Crystal & Symmetry & System & Theory & Electron effective mass m* [m₀] \\
\hline
ordered WS₁.₅Se₀.₅ & - & two-dimensional structure, +1.5% uniaxial strain along the shortest lattice vector & LDA & 0.33 \\
ordered Zr₀.₂₅Ti₀.₇₅O₂ & P1, triclinic & under biaxial strain of +1% in the (001) plane, other dimensions fixed & PBE & 0.81 \\